DFT results

selenium disulfide (space group P1), S 2p3/2 level / DFT-HSE06 / binding energy from the valence band top 161.90 eV
ordered Sn0.875Ge0.125O2 (space group Immm), Sn 3d level, reference: white tin, in space group 141 / DFT-r2SCAN / binding energy from the valence band top 484.72 eV / binding energy shift -0.18 eV / initial state part of the shift -2.02 eV / screening part of the shift 1.84 eV
In6WO12 (space group R-3), O 1s core level, reference: IrO2, in space group 136 / DFT-r2SCAN / binding energy from the valence band top 527.77 eV / binding energy shift -2.23 eV / initial state part of the shift -3.47 eV / screening part of the shift 1.24 eV
Li8TaNb7O24 (space group R3), Nb 3d level, reference: niobium, in space group 229 / DFT-r2SCAN / binding energy from the valence band top 204.37 eV / binding energy shift 2.07 eV / initial state part of the shift 0.23 eV / screening part of the shift 1.84 eV
barium disilicate (space group Pnma), O 1s level / DFT-HSE06 / binding energy from the valence band top 527.67 eV
orthorhombic gadolinium pyrosilicate (space group Pnma), Si 2p3/2 level / DFT-HSE06 / binding energy from the valence band top 98.24 eV
wurtz-kesterite copper zinc silicon sulfide, S 2p3/2 level / DFT-HSE06 / binding energy from the valence band top 161.38 eV
rocksalt calcium sulfide (space group Fm-3m), S 2p3/2 level / DFT-HSE06 / binding energy from the valence band top 159.41 eV